Calculated properties

Bi3ScO6 (R-3) / r²SCAN+rVV10 / crystallographic density Dx 8.09 g/cm3 / decomposition energy (negative if stable) 65 meV per atom / cohesion energy 4.82 eV per atom
Ba2P2Se6 (P21/c), (011) surface / DFT-r2SCAN / surface formation energy 0.2 J/m²
AlZn₂AgS₄ (#121) / DFT-r2SCAN / E_f -0.9 eV per atom
La₂I₃Cl₃ (#8), temperature: 300 / r²SCAN+rVV10 / lattice thermal conductivity κL in the c direction at 300 K from the phonon BTE with the r2SCAN functional 0.59 W/(m·K)
Ti₉ScN₉ (110) (#2) / DFT-r2SCAN / surface formation energy 1.6 J/m²
Ta₂CeO₆ (#123) / DFT-r2SCAN / crystallographic density Dx 7.98 g/cm3 / decomposition energy (negative if stable) 41 meV per atom / cohesion energy 7.36 eV per atom / N(EF) 0.60 per eV per atom
R-Nb2O5 (C2/m), temperature: 80 / Boltzmann equation in r²SCAN / lattice thermal conductivity (κxx + κyy + κzz)/3 at 80 K (r2SCAN, BTE) 57.70 W/(m·K) / lattice thermal conductivity along the least conductive direction at 80 K (BTE, r2SCAN) 46.18 W/(m·K) / r2SCAN Boltzmann-transport lattice thermal conductivity anisotropy (highest/lowest direction) at 80 K 1.47 / mean relative spectral width of the phonon modes at 80 K from Boltzmann transport theory at the r²SCAN level 0.33 % / ratio of coherence conductivity κc to total lattice thermal conductivity κL at 80 K (BTE with the r2SCAN functional) 0.05 %
MnFe₂Si (110) (#216) / DFT-r2SCAN / surface formation energy 1.8 J/m²
CdI2-type PtSe₂ / HSE06+D3 / crystallographic density Dx 10.26 g/cm3 / decomposition energy (negative if stable) -118 meV per atom; vs experiment: density = 9.53 g/cm³
InAgS₂ (#115) / Boltzmann equation in r²SCAN / ratio of coherence conductivity κc to total lattice thermal conductivity κL at 300 K (BTE with the r2SCAN functional) 5.47 % / r2SCAN Boltzmann-transport lattice thermal conductivity anisotropy (highest/lowest direction) at 300 K 1.96 / lattice thermal conductivity along the least conductive direction at 300 K (BTE, r2SCAN) 0.89 W/(m·K) / mean relative spectral width of the phonon modes at 300 K from Boltzmann transport theory at the r²SCAN level 3.86 % / lattice thermal conductivity (κxx + κyy + κzz)/3 at 300 K (r2SCAN, BTE) 1.46 W/(m·K)
Hf₂CN₄ (#164) / Boltzmann equation in the hybrid HSE06 / HSE06 BTE fraction of phonon thermal conductivity arising from intermode tunneling at 300 K 8.65 % / lattice thermal conductivity anisotropy ratio κ_max/κ_min at 300 K (BTE, HSE06) 1.02 / lattice contribution to the thermal conductivity at 300 K, minimized over direction (Boltzmann equation, HSE06 hybrid functional) 3.31 W/(m·K) / HSE06 mean relative line width of the phonon modes at 300 K from the Peierls-Boltzmann equation 4.29 % / average lattice thermal conductivity at 300 K (HSE06) 3.36 W/(m·K)
InNbO4 (P2/c) / HSE06, of the electrons alone, at long wavelengths / birefringence magnitude 0.098 / optical index n 2.123
B2 CaO / the Bethe-Salpeter equation (on r²SCAN's bands, from G0W0's gap) / calculated energy of the lowest optically active exciton (with Eg from G0W0) 5.37 eV
NaCl-type SrTe / r²SCAN+rVV10 / rigidity modulus 23 GPa / Young's modulus 58 GPa
GeVO₂ (#166) / r²SCAN+DMFT at 600 K / resistivity change with the assumed scattering rate scaled by 0.1 73 %
Ga₄Te₃S (#186) / r²SCAN+rVV10 / net spin moment 0.0 μB per atom